compound & case & method & remark & result \\
\hline
Si$_{0.5}$Ge$_{0.5}$(100)(2×1)-H with all dimer atoms singly H-terminated & reaction Si-H* + ZnEt2 → Si-ZnEt* + C2H6 (ligand exchange on a hydrogen-ended surface), 1.22 nm² supercell & HSE06-D3(BJ)//r²SCAN+rVV10 & not checked against measurements; one random arrangement of the alloy & ΔE$_{ads}$ before reaction (negative if bound) -0.66 eV; overall reaction energy, from separated reactants to separated products -1.26 eV; pre-desorption reaction energy, from separated reactants to adsorbed products -1.53 eV; energy of desorption of the gaseous product 0.27 eV \\
Si(100)-(2×1) slab fully H-capped at the dimers, one H per dimer atom & etch step H2O2(g) → H2O (near the surface, with no covalent bond to it) + O (on the site's own Si and its neighbour Si), with the surface's Si-Si parted (the first reaction of H2O2 near the Si-H end group's bond of (*Si)2(*SiH)SiH), 1.18 nm² supercell & ωB97M-V//r²SCAN+rVV10 with a CCSD(T) cluster correction & not checked against measurements & adsorption energy of the reactant in the initial state, negative when bound -0.29 eV; reaction energy from the separated reactants to the product -5.52 eV \\
4H-polytype SiC, (000$\bar{1}$) surface with bilayer steps, remaining dangling bonds terminated by H & reaction H(g) + Cl* → HCl(g) (abstraction by a radical) at a surface Si atom at a step's edge, H bonded to a neighbouring Si, A = 2.62 nm² per cell & HSE06-D3(BJ)//r²SCAN+rVV10 & not checked against measurements & ΔE$_{ads}$ before reaction (negative if bound) -0.05 eV; overall reaction energy, from separated reactants to separated products 0.39 eV; pre-desorption reaction energy, from separated reactants to adsorbed products 0.18 eV; energy of desorption of the gaseous product 0.21 eV \\
α-cristobalite SiO2(101) with 4.9 single silanols per nm² & etch step (*O)2(*S)SiF + H2O(g) → (*O)2SiF(OH) + *SH (H2O breaking the Si-S back bond; S in place of one of the site's O neighbours), 1.63 nm² cell & rev-vdW-DF2//r²SCAN+rVV10 & not checked against measurements & energy of adsorption before reaction (negative = favourable) -0.58 eV; reaction energy from separated reactants to product 0.45 eV; E(product) − E(separated reactants) at the best site found 0.27 eV \\
surface-fluorinated wurtzite ZnO(10$\bar{1}$0), θ(F) = 11.9 nm⁻² & ligand transfer F* + AlCl(CH3)2 → Cl* + AlF(CH3)2, which hands Cl to a top Zn atom (originally bonded to 4 F and 1 O; already with 1 Cl in place of as many F), 1.34 nm² supercell & HSE06-D3(BJ)//r²SCAN+rVV10 & not checked against measurements; the surface is metastable, as it has a lower form & adsorption energy of the reactant in the initial state, negative when bound -1.94 eV; net reaction energy including product desorption, relative to the separated reactants -0.70 eV; energy of the adsorbed product state with respect to the separated reactants -2.31 eV; ΔE$_{des}$ of the gaseous product 1.61 eV \\
amorphous-phase HfO$_{2}$, θ(F) = 6.7 nm⁻² & ligand transfer F* + Zn(C2H5)2 → C2H5* + ZnF(C2H5), which hands C2H5 to a top Hf atom (originally bonded to 5 F and 1 O), 1.19 nm² supercell & r²SCAN+rVV10 & not checked against measurements; one patch of a glass that a learned potential made; the surface is metastable, as it has a lower form & adsorption energy of the reactant in the initial state, negative when bound -1.21 eV; net reaction energy including product desorption, relative to the separated reactants 1.04 eV; energy of the adsorbed product state with respect to the separated reactants -0.24 eV; ΔE$_{des}$ of the gaseous product 1.28 eV \\
β-Si3N4(0001) with 6.0 F and 6.0 NH per nm² & etch step (*N)2SiF2 + HF(g) → (*N)SiF3 + *NH (HF breaking the Si-N back bond; once the site has reacted with 1 HF; the site also has a dative bond to *NH2), 1.50 nm² cell & HSE06-D3(BJ)//r²SCAN+rVV10 & not checked against measurements; a lower adsorbed state, with the proton already passed, may exist & energy of adsorption before reaction (negative = favourable) -0.34 eV \\
H-terminated Ge(111) & reaction Si2H6(g) + H* → SiH3* + SiH4(g) (exchange with a surface group; the molecule's Si atom gives one of its own H atoms to the leaving group, and takes the surface's) at a surface Ge atom, 1.25 nm² supercell & ωB97M-V//r²SCAN+rVV10 & not checked against measurements & ΔE$_{ads}$ before reaction (negative if bound) -0.27 eV; overall reaction energy, from separated reactants to separated products -0.49 eV; pre-desorption reaction energy, from separated reactants to adsorbed products -0.68 eV; energy of desorption of the gaseous product 0.19 eV \\
N-adatom 2×2 surface of GaN(0001), covered with H & reaction CH3(g) + H* → CH4(g) (abstraction by a radical) at a surface N adatom, 1.05 nm² supercell & HSE06-D3(BJ)//r²SCAN+rVV10 & not checked against measurements; an electron probably moves on adsorption; the surface has already gained unpaired spins & ΔE$_{ads}$ before reaction (negative if bound) -1.05 eV \\
clean Si0.75Ge0.25(001)-2×1, strained to the lattice of Si (−1.0%) & reaction SiH2Cl2(g) → SiHCl2* + H* (dissociative adsorption; SiHCl2 goes to the Ge atom and H to the Si atom) at the two atoms of one dimer (bare Si and bare Ge), 2.36 nm² cell & r²SCAN+rVV10 & not checked against measurements; one random arrangement of the alloy & ΔE$_{ads}$ before reaction (negative if bound) -0.48 eV; reaction energy relative to the separated reactants -2.11 eV \\
bare Ru(0001) facet & reaction Pt(MeCp)Me3 → Pt(MeCp)Me2* + Me* (dissociative adsorption), 1.01 nm² supercell & RPBE//r²SCAN+rVV10 & not checked against measurements & ΔE$_{ads}$ before reaction (negative if bound) 0.57 eV; E(product, best site found) − E(separated reactants) -0.41 eV \\
H-precovered Si(001)-(2×1), reaction site excepted, with one P atom as the nearest non-bonded top-layer neighbour of like type & reaction SiH2Cl2(g) → SiH2Cl* + Cl* (dissociative adsorption) at the two atoms of one dimer (bare Si and bare Si), P not H-terminated, 2.36 nm² slab cell & r²SCAN+rVV10 & not checked against measurements & ΔE$_{ads}$ before reaction (negative if bound) -0.40 eV; reaction energy relative to the separated reactants -2.41 eV \\